With r2SCAN+rVV10, we obtain for a wurtzite Al<sub>0.67</sub>Sc<sub>0.33</sub>N(0001) thin-film capacitor with its top and bottom W(110) electrodes shorted together (8 cation planes thick, ordered alloy with zigzag chains of the rarer cation, bcc W strained to fit the film, abrupt single-domain model, with 1/3 N added for each outermost cation at its top interface, polarized away from the top interface, at the interface that the polarization points away from) (remark: not checked against measurements) a N<sub>contacts</sub>/A for Sc(film)–W(electrode) of 14.5 per nm², a closest Sc(film)···W(electrode) contact of 2.80 Å and an average contact length d<sub>avg</sub> from scandium in the film to tungsten in the electrode of 3.33 Å.